crystal, theory, breaking C-H bond distance at the TS [Å], "magnitude of the imaginary vibrational wavenumber at the saddle point, slab kept rigid [cm-1]", q_Bader(ads) at the TS [e], zero-point energy correction to the forward activation energy [eV]
CH₃C(CH₂)C(C)CH₂(a) → CH₂C(C)C(CH₂)CH₂(a) + H(a) on the Ru(10-15) facet, rev-vdW-DF2, 1.55, 931, -0.89, -0.15